- O-precovered Ru(0001) (0.25 ML, hcp sites, 2×2), surface Ru atom (bonded to 9 Ru, and to Cl of the adsorbate; 1.2 Å below the adsorbate-free surface's top heavy atom; one of 4 alike) beside reacted SnCl4 (split into Cl3Sn (on O and Ru) and Cl (on Ru)), coverage 0.99 × 10¹⁴ cm⁻²: r²SCAN+rVV10 (remark: other products may be lower) shortest bond length Ru-Ru 2.58 Å, longest bond length Ru-Ru 2.73 Å, bond length Ru-Cl (to the adsorbate) 2.46 Å